{"compound": "CoSnCl₅F", "space_group": "P1", "system": "external pressure of 1 GPa", "method": "HSE06", "lowest zone-center optical phonon frequency (negative if imaginary) [1/cm]": 84.64}
{"compound": "TiPtCu", "space_group": "P4/nmm", "method": "PBEsol", "atomic volume [Å³/atom]": 14}
{"compound": "ZrAgGa", "space_group": "P-6m2", "method": "PET-OMAD-S (machine-learned potential)", "isotropic shear modulus μ (Hill approximation) [GPa]": 46.84, "Young's modulus (Voigt–Reuss–Hill average) [GPa]": 122.7, "elastic modulus C11 [GPa]": 199.5, "elastic modulus C12 [GPa]": 79.50, "elastic modulus C13 [GPa]": 85.16, "elastic modulus C33 [GPa]": 111.7}
{"compound": "Hf₂Ta₃VC₆", "space_group": "P3̄m1", "method": "r2SCAN", "density [g/cc]": 12.66, "average distance from each atom to its closest neighbor [Å]": 2.221, "a-axis length [Å]": 3.171, "c-axis length [Å]": 15.40, "mean V-site bond distance (CN = 6) [Å]": 2.166}
{"compound": "Al2O3", "space_group": "C2/m", "method": "r2SCAN", "computed VBM–CBM gap [eV]": 5.6, "measured": "Al2O3 (sapphire, R-3c): band gap 9.0 eV"}
{"compound": "LaPt₂Ge₂", "space_group": "I4/mmm", "system": "lattice fixed to that of LaNi₂Ge₂", "method": "r2SCAN", "ρλ along the c-axis [10⁻¹⁶ Ω m²]": 8.949}
{"compound": "BaCdPt₂O₆", "space_group": "Amm2", "method": "r2SCAN", "remark": "without LO-TO splitting", "highest-frequency Γ mode without LO–TO splitting [1/cm]": 694}
{"compound": "SrN₃Cl", "space_group": "P2₁/m", "method": "PBEsol", "lowest zone-center optical phonon frequency (negative if imaginary) [1/cm]": 79.71, "ε∞ (isotropic average)": 3.330, "n_avg (long-wavelength limit, mean over directions)": 1.825}